Q: What does r²SCAN+rVV10 give for a surface O atom (bonded to 2 Zn, and to Sn of the adsorbate; 0.2 Å above the adsorbate-free surface's top heavy atom) beside the adsorbed product of the step O-SnMe3* + H2O → O-SnMe2(OH)* + CH4 (earlier: SnMe4 binds at O-H and loses Me as CH4) on ZnO(0001) (wurtzite, hydroxylated, 5.6 bridging OH/nm²) (at a coverage of 0.92/nm²) (remark: the slab has an unscreened polarization field; the product may have lower forms)?
A: The shortest O–Zn bond is 2.05 angstrom, the maximum O–Zn bond length is 2.06 angstrom and the distance from surface O to the bonded Sn atom of the adsorbate is 1.95 angstrom.